Simulation summary

- orthorhombic Ru3Mn3Nb2TaTi3 in Cmm2: LDA (remark: doubtful: it includes the strain energy of another functional's geometry) energy of mixing from TiNbMnRu and TiTaMnRu in the P4mm structure 0.136 meV/atom